Formula & Symmetry & Method & Remark & Enthalpy of formation [eV/atom] \\
\hline
Al2AsInP2 & I-4m2 & r²SCAN & - & -0.6 \\
Cu4YZn2 & I4/mmm & GGA-PBEsol & - & -0.2 \\
SSb2Se2 & C2/m & LDA & - & -0.3 \\
ordered NaIn0.5Ga0.5Se2 & I-4 & PET-OMAD-S (machine-learned potential) & - & -0.8 \\
Ir5PTi & P4/mmm & r²SCAN & - & -0.6 \\
PbSSeSn2Te & I4mm & GGA-PBEsol & - & -0.4 \\
InGaAlP3 & P3m1 & SCAN+rVV10 & - & -0.5 \\
Hf2SnPtS8 & C2/m & GGA-PBEsol & - & -0.9 \\
ordered In0.25Al0.75P0.5As0.5 & Cm & LDA & doubtful: it includes the strain energy of another functional's geometry & -0.4 \\
BaHfNa2SSe3 & Cm & MACE-MPA-0 (machine-learned potential) & - & -1.5 \\
As2CaSn & I-42d & PET-OMat-S (machine-learned potential) & - & -0.5 \\
CaPdCuGa & R3m & GGA-PBEsol & - & -0.5 \\
Hf3N4Sc2 & P-3m1 & BEEF-vdW & - & -1.7 \\
CuTe2Y & P3m1 & GGA-PBEsol & - & -0.9 \\
Cu3Ni & Pm-3m & r²SCAN & - & 0.0 \\
Ba3SrN4Cl2 & P1 & PET-OMAD-S (machine-learned potential) & - & -1.3 \\